| formula | case | method | remark | result |
|---|---|---|---|---|
| clean Mo(110) slab | etch step CF4(g) → CF3 (on 3 Mo) + F (on 3 Mo) (CF4 breaking its C-F bond), periodic surface cell, 1.12 nm² in area | transition-state theory on rev-vdW-DF2//r2SCAN+rVV10 | not checked against measurements | base-10 logarithm of the forward rate per unoccupied site in s⁻¹, from the gas at 1 Torr, 25 °C -12.2; base-10 logarithm of the forward rate per unoccupied site in s⁻¹, from the gas at 1 Torr, 250 °C -5.4; base-10 logarithm of the forward rate per unoccupied site in s⁻¹, from the gas at 1 Torr, 600 °C -1.5; log10 of the rate constant (s⁻¹) from the adsorbed state at 25 °C -3.9 |
| silicon (100)-(2×1) with a single fluorine on each dimer atom | etch step (*Si)SiF3 + HF(g) → *SiH + SiF4(g) (HF breaking the last Si-Si back bond; once the site has reacted with 2 F2), periodic surface cell, 1.18 nm² in area | transition-state theory on ωB97M-V//r2SCAN+rVV10 | r2SCAN+rVV10 missed its lab check on barriers | base-10 logarithm of the forward rate per unoccupied site in s⁻¹, from the gas at 1 Torr, 25 °C -20.6; base-10 logarithm of the forward rate per unoccupied site in s⁻¹, from the gas at 1 Torr, 250 °C -10.7; base-10 logarithm of the forward rate per unoccupied site in s⁻¹, from the gas at 1 Torr, 600 °C -5.4; log10 of the rate constant (s⁻¹) from the adsorbed state at 25 °C -14.6; log10 of the rate constant (s⁻¹) from the adsorbed state at 250 °C -3.2 |
| strained Si0.75Ge0.25(001)-(2×1):H, lattice-matched in plane to Si (strain −1.0%) | reaction SiH4(g) + H* → SiH3* + H2(g) (exchange with a surface group; the molecule's Si atom gives one of its own H atoms to the leaving group, and takes the surface's) at a surface Si atom, slab model with a 2.36 nm² lateral cell | transition-state theory on rev-vdW-DF2//r2SCAN+rVV10 | not checked against measurements; one random arrangement of the alloy | log10 of the rate in s⁻¹ per unoccupied site for gas-phase reactant at 1 Torr crossing the barrier at 400 °C -10.6; log10 of the rate in s⁻¹ per unoccupied site for gas-phase reactant at 1 Torr crossing the barrier at 600 °C -7.0; log10 of the rate in s⁻¹ per unoccupied site for gas-phase reactant at 1 Torr crossing the barrier at 800 °C -4.7; log10 of the rate in s⁻¹ per unoccupied site for gas-phase reactant at 1 Torr crossing the barrier at 1000 °C -3.0 |
| amorphous Al2O3 slab carrying 7.2 F atoms per nm² of surface | etch step HBr(g) → Br (on 1 Al) + H (on 1 O) (HBr splitting its H-Br bond, starting over Al and O), simulation box with 1.11 nm² in-plane area | transition-state theory on rev-vdW-DF2//r2SCAN+rVV10 | not checked against measurements; a lower path may exist; a surface atom is also pulled from its site; one patch of a glass that a learned potential made; the surface is metastable, as it has a lower form | log10 of the forward rate per vacant site (s⁻¹) from the gas at a reactant partial pressure of 1 Torr and 600 °C 4.2; log10 of the rate constant in s⁻¹ for reaction from the adsorbed state at 25 °C 7.2; log10 of the rate constant in s⁻¹ for reaction from the adsorbed state at 250 °C 9.7; log10 of the rate constant in s⁻¹ for reaction from the adsorbed state at 600 °C 11.0 |
| α-cristobalite SiO2(101) surface with 4.9 single silanol groups/nm² | reaction O-SiHCl2* + NH2 → O-SiCl2* + NH3 (hydrogen abstraction by a radical; following O-H* + SiHCl3 → O-SiHCl2* + HCl; the grafted Si is bonded to one O of the surface), simulation box cross-sectional area: 1.63 nm2 | transition-state theory on HSE06-D3(BJ)//r2SCAN+rVV10 | not checked against measurements; depends by tenths of an eV on whether the radical is hydrogen-bonded; depends on whether the radical takes a hydrogen bond | log10 of the gas-surface reaction rate per available site (s⁻¹) at a reactant partial pressure of 1 Torr and 100 °C 2.8; log10 of the gas-surface reaction rate per available site (s⁻¹) at a reactant partial pressure of 1 Torr and 200 °C 3.1; log10 of the gas-surface reaction rate per available site (s⁻¹) at a reactant partial pressure of 1 Torr and 300 °C 3.2; log10 of the gas-surface reaction rate per available site (s⁻¹) at a reactant partial pressure of 1 Torr and 400 °C 3.4 |
| clean Ge-terminated Si(001)-(2×1) (three Ge layers) | reaction AsH3(g) → AsH2* + H* (dissociative adsorption) at the two atoms of one dimer (bare Ge and bare Ge), slab model with a 2.36 nm² lateral cell | transition-state theory on rev-vdW-DF2//r2SCAN+rVV10 | r2SCAN+rVV10 missed its lab check on barriers | log10 of the rate in s⁻¹ per unoccupied site for gas-phase reactant at 1 Torr crossing the barrier at 400 °C 0.8; log10 of the rate in s⁻¹ per unoccupied site for gas-phase reactant at 1 Torr crossing the barrier at 600 °C 1.2; log10 of the rate in s⁻¹ per unoccupied site for gas-phase reactant at 1 Torr crossing the barrier at 800 °C 1.5; log10 of the rate in s⁻¹ per unoccupied site for gas-phase reactant at 1 Torr crossing the barrier at 1000 °C 1.8; log10 of the rate constant in s⁻¹ from the adsorbed state at 400 °C 6.9; log10 of the rate constant in s⁻¹ from the adsorbed state at 600 °C 8.2 |
| clean anatase TiO2(101) surface | etch step PF3(g) → F (on 1 Ti) + PF2 (on 1 O and 1 Ti) (PF3 breaking its P-F bond), simulation box with 1.16 nm² in-plane area | transition-state theory on HSE06-D3(BJ)//r2SCAN+rVV10 | not checked against measurements | log10 of the forward rate per vacant site (s⁻¹) from the gas at a reactant partial pressure of 1 Torr and 25 °C -4.4; log10 of the forward rate per vacant site (s⁻¹) from the gas at a reactant partial pressure of 1 Torr and 250 °C -2.0; log10 of the forward rate per vacant site (s⁻¹) from the gas at a reactant partial pressure of 1 Torr and 600 °C -0.6; log10 of the rate constant in s⁻¹ for reaction from the adsorbed state at 25 °C -1.4; log10 of the rate constant in s⁻¹ for reaction from the adsorbed state at 250 °C 4.2; log10 of the rate constant in s⁻¹ for reaction from the adsorbed state at 600 °C 7.2 |
| beta-Si3N4 (0001) surface bearing 6.0 NH2 and 6.0 NH per nm² | etch step (*N)2SiF2 + FNO(g) → (*N)SiF3 + *N(NO) (FNO breaking the Si-N back bond; once the site has reacted with 1 HF; the site also has a dative bond to *NH2), periodic surface cell, 1.50 nm² in area | transition-state theory on RPBE//r2SCAN+rVV10 | r2SCAN+rVV10 missed its lab check on barriers; a lower path may exist | base-10 logarithm of the forward rate per unoccupied site in s⁻¹, from the gas at 1 Torr, 25 °C -22.8; base-10 logarithm of the forward rate per unoccupied site in s⁻¹, from the gas at 1 Torr, 250 °C -13.1; base-10 logarithm of the forward rate per unoccupied site in s⁻¹, from the gas at 1 Torr, 600 °C -7.7 |
| hydroxylated monoclinic-phase ZrO2 (-111), bridging OH site density 4.5 per nm² | reaction O-Hf(NEtMe)3* + H2O → O-Hf(NEtMe)2(OH)* + HNEtMe (co-reactant's ligand exchange; following O-H* + Hf(NEtMe)4 → O-Hf(NEtMe)3* + HNEtMe; the grafted Hf is bonded to two O of the surface), slab model with a 1.33 nm² lateral cell | transition-state theory on RPBE//r2SCAN+rVV10 | r2SCAN+rVV10 missed its lab check on barriers; a higher saddle may lie on the way; the barrier may be largely the molecule's release from another site | log10 of the rate in s⁻¹ per unoccupied site for gas-phase reactant at 1 Torr crossing the barrier at 300 °C -1.1; log10 of the rate in s⁻¹ per unoccupied site for gas-phase reactant at 1 Torr crossing the barrier at 400 °C -0.7; log10 of the rate constant in s⁻¹ from the adsorbed state at 100 °C 2.8; log10 of the rate constant in s⁻¹ from the adsorbed state at 200 °C 4.9; log10 of the rate constant in s⁻¹ from the adsorbed state at 300 °C 6.3; log10 of the rate constant in s⁻¹ from the adsorbed state at 400 °C 7.3 |
| H-terminated Si(001)-(2×1) apart from the reaction site, with one C atom in the nearest equivalent top-layer site not bonded to the reaction site | reaction SiH2Cl2(g) → SiH2Cl* + Cl* (dissociative adsorption) at the two atoms of one dimer (bare Si and bare Si), slab model with a 2.36 nm² lateral cell | transition-state theory on HSE06-D3(BJ)//r2SCAN+rVV10 | r2SCAN+rVV10 missed its lab check on barriers | log10 of the rate in s⁻¹ per unoccupied site for gas-phase reactant at 1 Torr crossing the barrier at 400 °C 4.2; log10 of the rate in s⁻¹ per unoccupied site for gas-phase reactant at 1 Torr crossing the barrier at 600 °C 3.6; log10 of the rate in s⁻¹ per unoccupied site for gas-phase reactant at 1 Torr crossing the barrier at 800 °C 3.3; log10 of the rate in s⁻¹ per unoccupied site for gas-phase reactant at 1 Torr crossing the barrier at 1000 °C 3.0; log10 of the rate constant in s⁻¹ from the adsorbed state at 400 °C 10.8; log10 of the rate constant in s⁻¹ from the adsorbed state at 600 °C 11.0 |
| Ge(100)-(2×1), with one H on each dimer atom | etch step (*Ge)2(*GeH)GeF + HCl(g) → (*Ge)2GeClF + *GeH2 (HCl breaking the Ge-Ge dimer bond), 1.28 nm² cell | transition-state theory on HSE06-D3(BJ)//r2SCAN+rVV10 | r2SCAN+rVV10 missed its lab check on barriers | log10 of the forward rate per vacant site (s⁻¹) from the gas at a reactant partial pressure of 1 Torr and 25 °C -15.6; log10 of the forward rate per vacant site (s⁻¹) from the gas at a reactant partial pressure of 1 Torr and 250 °C -7.4; log10 of the forward rate per vacant site (s⁻¹) from the gas at a reactant partial pressure of 1 Torr and 600 °C -2.9; log10 of the rate constant in s⁻¹ for reaction from the adsorbed state at 25 °C -11.7; log10 of the rate constant in s⁻¹ for reaction from the adsorbed state at 250 °C -1.3; log10 of the rate constant in s⁻¹ for reaction from the adsorbed state at 600 °C 4.3 |
| ZrF4 (β polymorph), (100) surface | ligand transfer F* + AlCl(CH3)2 → CH3* + AlFCl(CH3), which hands CH3 to a top Zr atom (originally bonded to 6 F), periodic surface cell, 1.54 nm² in area | transition-state theory on RPBE//r2SCAN+rVV10 | r2SCAN+rVV10 missed its lab check on barriers; a higher saddle may lie on the way; the barrier may be largely the molecule's release from another site; the products lie above the transition state | base-10 logarithm of the forward rate per unoccupied site in s⁻¹, from the gas at 1 Torr, 250 °C -6.3; base-10 logarithm of the forward rate per unoccupied site in s⁻¹, from the gas at 1 Torr, 350 °C -5.4; log10 of the rate constant (s⁻¹) from the adsorbed state at 150 °C 2.1; log10 of the rate constant (s⁻¹) from the adsorbed state at 250 °C 4.1; log10 of the rate constant (s⁻¹) from the adsorbed state at 350 °C 5.4 |
| H-terminated GaN(000-1) | reaction GaCH3(g) + H* → GaH(CH3)* (insertion in a surface bond) at a surface N atom, H-covered to 0.75 monolayer, 1.05 nm² periodic surface cell | transition-state theory on rev-vdW-DF2//r2SCAN+rVV10 | not checked against measurements | log10 of the rate in s⁻¹ per unoccupied site for gas-phase reactant at 1 Torr crossing the barrier at 700 °C 2.5; log10 of the rate in s⁻¹ per unoccupied site for gas-phase reactant at 1 Torr crossing the barrier at 900 °C 2.5; log10 of the rate in s⁻¹ per unoccupied site for gas-phase reactant at 1 Torr crossing the barrier at 1100 °C 2.6; log10 of the rate constant in s⁻¹ from the adsorbed state at 700 °C 8.0; log10 of the rate constant in s⁻¹ from the adsorbed state at 900 °C 8.9; log10 of the rate constant in s⁻¹ from the adsorbed state at 1100 °C 9.5 |